DFT results

compound & space group & case & method & remark & result \\
\hline
the aqueous oxidation of the Si-Si bond of SiF2-Si on an edge of a ten-atom cage cut from silicon and capped with H, as on a (100) face (a cluster model of silicon) by H2O2 with HCl & - & 3 further explicit waters, etchant at 1 mol/L, its parts already together, multistep oxidation & r2SCAN-D4/SMD//B3LYP-D4 & this method missed its lab check; in ωB97M-V/SMD it lies below a neighboring minimum, so is no barrier from that side & Gibbs energy of the first transition state relative to the separated reactants (Si-O forms and H transfer, 25 °C) 47.1 kJ/mol \\
clean AlN(10$\bar{1}$0) surface & - & etch step CF3I(g) → CF2 (on 1 Al) + F (on 1 Al) + I (on 1 Al), where the CF2 is held only through its F, with no bond from its C to the surface (CF3I breaking its C-I bond), 0.93 nm² cell & HSE06-D3(BJ)//r2SCAN+rVV10 & not checked against measurements; a far lower form of the product probably exists & reverse barrier 0.85 eV \\
ZrSi$_{2}$ & Cmcm, #63 & substitutional Mn on the Si site, the lowest of the inequivalent sites & optB86b-vdW on r2SCAN geometries & not checked against measurements & solution energy (against bulk Mn and bulk Si) 1.11 eV \\
overall reaction W(C$_{6}$H$_{6}$)$_{2}$(g) + 6H$_{2}$O$_{2}$(g) = W(s) + C$_{6}$H$_{6}$(g) + 6CO$_{2}$(g) + 9H$_{2}$(g) & - & - & optB88-vdW//rev-vdW-DF2 & this method missed its lab check, putting depositions too far uphill & electronic reaction energy -18.03 eV; reaction free energy with each gas at 1 bar (200 °C) -24.85 eV; reaction free energy with each gas at 1 bar (300 °C) -25.92 eV; reaction free energy with each gas at 1 bar (400 °C) -27.01 eV \\
the gas-phase dissociation YCl2(NEt2) → YCl2 + NEt2 & - & - & r2SCAN-D4//ωB97X-D3(BJ) & not checked against measurements & bond dissociation energy at 0 K 3.62 eV \\
SiBr$_{2}$I$_{2}$_ads → SiBrI$_{2}$_ads + Br_ads on silicon-terminated Mo$_{5}$Si$_{3}$(110) & - & - & harmonic transition-state theory on rev-vdW-DF2 & this method missed its lab check on barriers; a much lower path may exist; DFT didn't follow the whole path & log10 of the forward rate constant in s⁻¹ (200 °C) -4.9; log10 of the forward rate constant in s⁻¹ (300 °C) -1.7; log10 of the forward rate constant in s⁻¹ (400 °C) 0.5; log10 of the backward rate constant in s⁻¹ (300 °C, per site at unit coverages) -5.6; log10 of the reaction probability per collision from the gas (300 °C) 0.0 \\
a shorted capacitor of wurtzite Zn0.67Mg0.33O (0001) between N-ended WN(0001) electrodes & - & 8 cation planes thick, ordered alloy with zigzag chains of the rarer cation, NiAs-type WN strained to fit the film, abrupt single-domain model & PBEsol on r2SCAN+rVV10 geometries & not checked against measurements; an electrode reconstructed; carriers spilled into the film in r2SCAN+rVV10, so barriers and fields reflect a pinned band edge, not the interface & out-of-plane electric field in the film (negative if it opposes the polarization) -2.9 MV/cm \\
α-Al$_{2}$O$_{3}$ & R$\bar{3}$c, #167 & complex formed by the H interstitial and substitutional Hf on the Al site, charge -1, spin 1/2, about C1 symmetry, nucleus: Hf with 1 H at 1.76 Å and 6 O at 2.07 to 2.21 Å, part of the defect and with the most spin & HSE06 hybrid DFT & hardly checked against measurements for such a metal; the orbital term is left out, and may be large; the isotropic part lacks core polarization & isotropic ¹⁷⁷Hf hyperfine coupling a -90.3 MHz; axial ¹⁷⁷Hf hyperfine coupling b (A∥ = a + 2b) 17.4 MHz \\
Ru & Fm$\bar{3}$m, #225 & in uniaxial strain normal to (110), lateral lattice held & r2SCAN meta-GGA & run without spin, though a magnetic state lies lower at the highest stress; past the first instability in r2SCAN & in-plane normal stress (along [001], at the highest stress, positive in tension) 28.9 GPa; in-plane normal stress (perpendicular to [001] in the plane, at the highest stress, positive in tension) 16.8 GPa; shortest Ru-Ru distance (among the unstrained crystal's neighbours, at the highest stress) 2.68 Å; longest Ru-Ru distance (among the unstrained crystal's neighbours, at the highest stress) 3.24 Å \\
Al$_{3}$Sc & Pm$\bar{3}$m, #221 & L12 structure, in compression along [110], other stresses relaxed & r2SCAN meta-GGA & not checked against measurements; approximate; only a few wavevectors were tested & true stress at the first instability (by a soft phonon) 72.3 GPa; engineering compressive strain at the first instability 17.2 % \\
cubic AlAs & - & substitutional W on the Al site, charge +1, 2 unpaired electrons & HSE06 (partly with r2SCAN force constants) + T-matrix & not checked against measurements; the defect's scattering is probably a little low; a charged defect's resonance can depend on the cell's size; leaves out scattering by the defect's spin or reorientation & lowest resonant phonon-scattering frequency (sharp or broad, from the scattering phase shifts) 2.0 THz \\
zinc-blende ZnS & F$\bar{4}$3m, #216 & substitutional Co on the Zn site, net spin 3 μB at charge 0 and 2 μB at charge -1 & r2SCAN meta-GGA & such energies were too low in their lab check & vertical emission energy if radiative (electron capture at charge 0) 0.16 eV; vertical photoionization energy (electron release from charge -1) 0.68 eV; vertical emission energy if radiative (hole capture at charge -1) 2.03 eV; vertical photoionization energy (hole release from charge 0) 2.55 eV \\
α-quartz SiO$_{2}$ & - & complex formed by the F interstitial and substitutional Ge on the Si site, in its lowest form at each charge & HSE06 hybrid DFT & the supercell may bias an open shell's anisotropy; not checked against measurements & transition level above the valence band top at a hydrostatic volume change of -1.5% (0/-1) 1.765 eV; transition level above the valence band top at a hydrostatic volume change of +1.5% (0/-1) 1.695 eV; transition level above the valence band top at -2% biaxial strain in the (001) plane (0/-1) 1.945 eV; transition level above the valence band top at -1% strain under uniaxial stress along [100] in the most favourable orientation (0/-1) 1.763 eV; transition level above the valence band top at +1% strain under uniaxial stress along [100] in the most favourable orientation (0/-1) 1.663 eV \\
bare (111)-oriented aluminum surface & - & F atom (bonded to Al of the surface) of the adsorbed product of the step WF6 → WF5* + F*, coverage 0.91 per nm² & RPBE ΔSCF on r2SCAN+rVV10 geometries & its lab check passed, but had no case like this; the product may have lower forms & core-level F 1s binding energy (from the Fermi level, calibrated to one measured line) 683.64 eV \\
hydroxylated (001) surface of monoclinic HfO$_{2}$ with 7.6 bridging OH groups per nm² & - & surface O atom (bonded to 2 Hf, and to Hf of the adsorbate; 0.1 Å below the adsorbate-free surface's top heavy atom; one of 2 alike) beside the adsorbed product of the step O-H* + (O)2Hf(NMe2)2* → (O)3Hf(NMe2)* + HNMe2 (earlier: Hf(NMe2)4 binds at O-H and loses NMe2 as HNMe2, then the grafted group loses NMe2 as HNMe2 to another O-H), coverage 0.95 per nm² & r2SCAN+rVV10 & the product may have lower forms & shortest bond length O-Hf 2.03 Å; longest bond length O-Hf 2.13 Å; bond length O-Hf (to the adsorbate) 2.09 Å \\
amorphous In-Ga-Zn-O (In:Ga:Zn = 1:3:6) & - & Zn atom (bonded to 4 O; 3.48 Å from the defect) at interstitial H (charge -1; as H on metal; nearest metals Zn at 1.6 Å, Zn at 1.7 Å, Zn at 2.9 Å, Zn at 3.1 Å and Zn at 3.2 Å) & r2SCAN meta-GGA & such values missed their lab check; a learned potential made the glass; usually not the lowest form at this charge; includes a lasting rearrangement of the glass & quadrupole coupling C_Q of ⁶⁷Zn 12.0 MHz; field-gradient asymmetry η 0.89 \\